Within r2SCAN+rVV10, glassy Sn$_{0.58}$In$_{0.31}$Ge$_{0.11}$O$_{1.85}$ (remark: a learned potential made the glass) is found to have a Cahill–Pohl κ$_{min}$ at 300 K of 0.93 W/m·K, a high-temperature k$_{min}$ from the Cahill model of 1.0 W/m·K, a longitudinal speed of sound of 5.08 km s⁻¹ and a shear-wave velocity V$_S$ of 2.59 km s⁻¹.

glassy Ba$_{0.34}$Zr$_{0.08}$Te$_{0.58}$O$_{1.66}$ was studied in r2SCAN+rVV10 (remark: a learned potential made the glass), where its Cahill–Pohl κ$_{min}$ at 300 K equals 0.49 W/m·K, its high-temperature k$_{min}$ from the Cahill model equals 0.51 W/m·K, its longitudinal speed of sound equals 3.09 km s⁻¹ and its shear-wave velocity V$_S$ equals 1.65 km s⁻¹.

glassy In$_2$O$_3$-ZnO (molar ratio 71:29) was studied in r2SCAN+rVV10 (remark: a learned potential made the glass), where its Cahill–Pohl κ$_{min}$ at 300 K equals 0.88 W/m·K, its high-temperature k$_{min}$ from the Cahill model equals 0.98 W/m·K, its longitudinal speed of sound equals 4.96 km s⁻¹ and its shear-wave velocity V$_S$ equals 2.42 km s⁻¹.

Within r2SCAN+rVV10, glassy silicon aluminum oxynitride (Si$_{0.66}$Al$_{0.34}$O$_{1.012}$N$_{0.545}$) (remark: a learned potential made the glass) is found to have a Cahill–Pohl κ$_{min}$ at 300 K of 1.4 W/m·K, a high-temperature k$_{min}$ from the Cahill model of 1.8 W/m·K, a longitudinal speed of sound of 8.03 km s⁻¹ and a shear-wave velocity V$_S$ of 4.57 km s⁻¹.

glassy indium tungsten oxide (W/(In+W) = 0.2) was studied in r2SCAN+rVV10 (remark: a learned potential made the glass), where its Cahill–Pohl κ$_{min}$ at 300 K equals 0.78 W/m·K, its high-temperature k$_{min}$ from the Cahill model equals 0.85 W/m·K, its longitudinal speed of sound equals 4.35 km s⁻¹ and its shear-wave velocity V$_S$ equals 2.17 km s⁻¹.

Within r2SCAN+rVV10, glassy La$_{0.49}$Ti$_{0.23}$Zr$_{0.16}$Sc$_{0.12}$O$_{1.7}$ (remark: a learned potential made the glass) is found to have a Cahill–Pohl κ$_{min}$ at 300 K of 0.88 W/m·K, a high-temperature k$_{min}$ from the Cahill model of 0.98 W/m·K, a longitudinal speed of sound of 5.18 km s⁻¹ and a shear-wave velocity V$_S$ of 2.58 km s⁻¹.

Within r2SCAN+rVV10, glassy Se$_{0.54}$Sb$_{0.25}$Te$_{0.21}$ (remark: a learned potential made the glass; its conductivities tend to be high) is found to have a Cahill–Pohl κ$_{min}$ at 300 K of 0.25 W/m·K, a high-temperature k$_{min}$ from the Cahill model of 0.26 W/m·K, a longitudinal speed of sound of 2.22 km s⁻¹ and a shear-wave velocity V$_S$ of 1.19 km s⁻¹.

glassy Se$_{0.6}$Ge$_{0.25}$Ga$_{0.15}$ was studied in r2SCAN+rVV10 (remark: a learned potential made the glass; its conductivities tend to be high), where its Cahill–Pohl κ$_{min}$ at 300 K equals 0.34 W/m·K, its high-temperature k$_{min}$ from the Cahill model equals 0.35 W/m·K, its longitudinal speed of sound equals 2.73 km s⁻¹ and its shear-wave velocity V$_S$ equals 1.50 km s⁻¹.